crystal; space group; theory; DOS within ~0.4 eV of E_F [states/eV per atom]; spin polarisation of the electronic states near the Fermi level [%]; max. atomic spin moment m_s [Bohr magnetons]
V2TaNbO8; Immm; rSCAN; 0.396; 91.89; 1.778